Calculations on the CCCC/Ru(10-11) adsorption system with rev-vdW-DF2 yield a net Bader charge on the adsorbate of -1.21 e, a work function change on adsorption (one adsorbate per 0.93 nm²) of 0.06 eV and a highest harmonic wavenumber of the adsorbate of 1579 cm-1.
With rev-vdW-DF2, we obtain for N2H4 adsorbed on Mo(110) precovered with 6.2 O per nm² (1.12 nm² cell) a net Bader charge on the adsorbate of 0.14 e, a work function change on adsorption of -1.21 eV and a highest harmonic wavenumber of the adsorbate of 3383 cm-1.
Calculations on AlEt3 adsorbed on α-cristobalite SiO2(101) with 2.4 OSiMe3 and 2.4 OH per nm² (not dissociated, surface concentration 0.61E14 cm-2) with r2SCAN+rVV10 (remark: distant slab atoms move, so it may depend on the cell's size; one of several forms of this termination) yield a net Bader charge on the adsorbate of 0.05 e and a vacuum level shift on adsorption of 0.43 eV.
With rev-vdW-DF2, we obtain for the Rh(CH$_2$CHCH)/Rh(111) adsorption system a net Bader charge on the adsorbate of -0.08 e, a work function change on adsorption (one adsorbate per 1.01 nm²) of -0.83 eV and a highest harmonic wavenumber of the adsorbate of 3083 cm-1.